At the r²SCAN level, a Si dangling bond (backed by three Si) with added OH near the interface of Al2O3 on Si(001) (top interface Al₂O₃/Si(001), no. 1, 0.9 Å on the Si side) (remark: one site in one model; shallow levels aren't counted; a lower structure may be missing; the passivant also bonds to other atoms) shows a thermodynamically stable charge state across the entire band gap of Si of 0.00 e.
According to rev-vdW-DF2, SiMe3(NHSiMe3) adsorbed on bare cubic TaN(100), distorted (coverage 0.65 per nm², intact) (remark: the same calculation in r2SCAN+rVV10 missed its lab check; the thin slab distorts; the surface is metastable, as it has a lower form; at best metastable, as a reacted form is lower in r2SCAN+rVV10) has an E_ads (negative for stable adsorption) of -0.93 eV.